Simulation summary

LuBiSe2 [R-3m] / r2SCAN+rVV10 / b-axis plasma energy ħω_p 4.67 eV / ħω_p,c 0.62 eV / maximum directional plasma frequency ωp,max 4.67 eV
Ta2PdSe6 [C2/m] / r2SCAN+rVV10 / b-axis plasma energy ħω_p 2.56 eV / ħω_p,c 0.79 eV / maximum directional plasma frequency ωp,max 2.56 eV
NaW3Te3 [P63/m] / r2SCAN+rVV10 / b-axis plasma energy ħω_p 0.20 eV / ħω_p,c 2.99 eV / largest intraband plasma frequency 2.99 eV / ratio of the highest to the intermediate plasma energy ħω_p 10